Computed values

[RPBE] one adsorbed O atom on an Hf(0001) substrate (remark: not checked against measurements; the slab's magnetism may be an artefact): adsorption energy relative to the free atom (negative = bound) = -8.548 eV
[RPBE] a single Mn adatom on Ir(111) under 3% of biaxial tension (remark: the same calculation in r2SCAN+rVV10 missed its lab check on metal adatoms): adsorption energy relative to the free atom (negative = bound) = -3.501 eV
[RPBE] Mg/TiN(111) (single adatom, 1 ML NH adsorbed at next-layer N sites) (remark: the same calculation in r2SCAN+rVV10 missed its lab check on metal adatoms; an idealized termination): adsorption energy relative to the free atom (negative = bound) = -0.880 eV
[DFT-PBEsol] lone Ge ad-atom directly on AlN(10-10), with no layer in between (remark: not checked against measurements): adsorption energy relative to the free atom (negative = bound) = -3.236 eV
[DFT-PBEsol] Al₁ on H-passivated diamond(111) (one H per top C atom) (remark: the same calculation in r2SCAN+rVV10 missed its lab check on metal adatoms): adsorption energy relative to the free atom (negative = bound) = -0.252 eV
[DFT-PBEsol] lone W adatom on the Pd-alloyed Cu(100) surface, with Pd in 25% of top-layer sites (remark: the same calculation in r2SCAN+rVV10 missed its lab check on metal adatoms; functionals disagree on its spin; the added element's arrangement is assumed): adsorption energy relative to the free atom (negative = bound) = -4.366 eV
[RPBE] lone Sn ad-atom directly on ZrN(100), with no layer in between (remark: the same calculation in r2SCAN+rVV10 missed its lab check on metal adatoms; the program warned about an electronic state): adsorption energy relative to the free atom (negative = bound) = -2.870 eV
[r2SCAN+rVV10] a single Hf adatom on bare θ-TaN(0001), ending in Ta (remark: this method missed its lab check on metal adatoms; the program warned about an electronic state; the slab's magnetism may be an artefact): adsorption energy relative to the free atom (negative = bound) = -6.417 eV
[HSE06+D3(BJ)//r2SCAN+rVV10] single Mg adatom on a MoSe2 monolayer (remark: the same calculation in r2SCAN+rVV10 missed its lab check on metal adatoms): adsorption energy relative to the free atom (negative = bound) = -0.501 eV
[DFT-PBEsol] one Au adatom on the clean monoclinic ZrO2(-111) surface (remark: the same calculation in r2SCAN+rVV10 missed its lab check on metal adatoms): adsorption energy relative to the free atom (negative = bound) = -1.197 eV
[r2SCAN+rVV10] a single Cr adatom on bare MgO(100) (remark: this method missed its lab check on metal adatoms): adsorption energy relative to the free atom (negative = bound) = -0.697 eV
[HSE06+D3(BJ)//r2SCAN+rVV10] single Au adatom on a MoTe2 monolayer (remark: the same calculation in r2SCAN+rVV10 missed its lab check on metal adatoms): adsorption energy relative to the free atom (negative = bound) = -1.381 eV
[r2SCAN+rVV10] lone Co adatom on the Pt-alloyed Ta(110) surface, with Pt in 25% of top-layer sites (remark: this method missed its lab check on metal adatoms; the added element's arrangement is assumed): adsorption energy relative to the free atom (negative = bound) = -4.468 eV
[r2SCAN+rVV10] a single Ta adatom on Pd(111) (remark: this method missed its lab check on metal adatoms; the slab's magnetism may be an artefact): adsorption energy relative to the free atom (negative = bound) = -7.347 eV
[HSE06+D3(BJ)//r2SCAN+rVV10] single Re atom adsorbed on Si(111) with a monolayer of F (one atop each top-layer Si atom) (remark: the same calculation in r2SCAN+rVV10 missed its lab check on metal adatoms; the adatom is metastable, as it's lower once it enters or rearranges the surface; D3's coefficients switch near this geometry; an idealized termination): adsorption energy relative to the free atom (negative = bound) = -3.166 eV
[r2SCAN+rVV10] isolated Mn adatom on Ag(111) under 3% biaxial tensile strain (remark: this method missed its lab check on metal adatoms): adsorption energy relative to the free atom (negative = bound) = -2.041 eV